Simulation summary

At the DFT-HSE06 level, Hf at the Ga position paired with a native O interstitial in β-Ga2O3 (space group C2/m, No. 12) (charge 0, spin 1/2, on the Ga site with 6 O at a mean 2.00 Å, about C1 symmetry) (remark: this charge is never the stable one) shows a total spin-up minus spin-down population of the Ga atoms of -0.02 electrons, a total spin-up minus spin-down population of the Hf atoms of -0.01 electrons and a total spin-up minus spin-down population of the O atoms of 1.03 electrons.